gaseous InCl2(NC4H8), name: dichloro(pyrrolidino)indium by ωB97M-V without VV10//ωB97X-D3(BJ) (remark: not checked against measurements) => orientationally averaged static electronic polarizability 17.6 Å^3
the gas-phase dissociative ionization e⁻ + GeOCl2 → GeOCl⁺ + Cl + 2 e⁻ by B2GP-PLYP-D3(BJ)//ωB97X-D3(BJ) (remark: not checked against measurements) => thermochemical threshold at 0 K 12.67 eV
interstitial C atom close to the interface between SiO2 and 4H-SiC(11-20), 0.9 Å into the amorphous SiO2 from interface 1, bonded to 1 C + 2 Si at charge +2, bonded to 1 C + 2 Si at charge -2, Fermi level at the VBM of 4H-SiC, against graphite by HISS (remark: one site in one model; includes a wider rearrangement of the stack; the defect moves or rebonds away from this site; not checked against measurements) => formation energy of the defect with charge q = -1 7.12 eV
gas-phase dissociation MeC≡CMe → CH3CC + CH3, parent molecule: 2-butyne by ωB97M-V//ωB97X-D3(BJ) (remark: not checked against measurements) => bond strength (BDE, 0 K) 5.54 eV
amorphous In-Ga-Zn oxide (In:Ga:Zn = 1:3:2), O atom (neighbours Ga at 1.88 Å (which has 4 O), Ga at 1.90 Å (4 O), Ga at 1.99 Å (5 O); 3.3 Å from the defect) at an O vacancy (charge +2; the missing O was bonded to 1 In, 1 Ga and 1 Zn; nearest metals Zn at 2.4 Å, In at 2.5 Å, Ga at 2.8 Å, Zn at 3.1 Å and Zn at 3.3 Å) by r2SCAN ΔSCF (remark: not checked against measurements; a learned potential made the glass; without the cell's charged background, about 0.2 eV higher per unit of positive charge) => O 1s chemical shift in binding energy, referenced to the average of all O sites in the defect-free film 0.42 eV
MoOCl3* dissociation to MoCl3* + O* at the (110) surface of molybdenum by RPBE//rev-vdW-DF2 (remark: it probably has a faster way to split; further bonds break past the saddle) => activation energy from the adsorbed reactant 0.46 eV, E_TS − E(gas-phase reactant) -2.72 eV
amorphous InGaZnO4, H atom (of a hydroxyl; nearest O at 0.987 and 1.95 Å; its O has Zn at 2.03 Å (which has 3 O), In at 2.26 Å (5 O), In at 2.27 Å (6 O)) at an O vacancy holding two H (charge +2; as one H on metal and a hydroxyl; the missing O was bonded to 3 In and 1 Zn; nearest metals In at 1.8 Å, Zn at 2.0 Å, In at 2.4 Å, In at 2.6 Å and Ga at 3.5 Å) by r2SCAN meta-GGA (remark: such values missed their lab check, which had only other elements; a learned potential made the glass; includes a lasting rearrangement of the glass) => C_Q (e²qQ/h) of ²H 0.236 MHz, asymmetry parameter η of the electric field gradient tensor 0.01
reaction Co(acac)* → Co(CH3C(O)CHC(CH2)O)* + H* on Co/Si-terminated CoSi(100), acac: acetylacetonate by harmonic transition-state theory on rev-vdW-DF2 (remark: this method missed its lab check on barriers) => log₁₀ of the forward rate constant k_f (s⁻¹) at 200 °C 4.6, log₁₀ of the forward rate constant k_f (s⁻¹) at 300 °C 6.0, log₁₀ of the forward rate constant k_f (s⁻¹) at 400 °C 6.9, log10 of the reverse reaction rate per site in s⁻¹ at unit coverages and 300 °C 7.2